compound & symmetry & theory & density of states within about 0.4 eV of the Fermi level [states/eV per atom] \\
\hline
MgZnAl & P-62m & DFT-r2SCAN & 0.316 \\
Sc8Ge3BiTe4 & R-3m & DFT (LDA) & 0.291 \\